GeO2 in I41/amd by HSE06 (remark: doubtful: it includes the strain energy of another functional's geometry) => energy relative to the P21/c structure 47.77 meV/atom
γ-TaNO by r²SCAN => energy relative to the P21/c structure 38.93 meV/atom
anatase-type ZrO2 in I41/amd by PET-OMat-S (machine-learned potential) => energy relative to the P21/c structure 7.09 meV/atom
Sr2GeO4 in P21/m by PBEsol => energy relative to the P21/c structure 64.74 meV/atom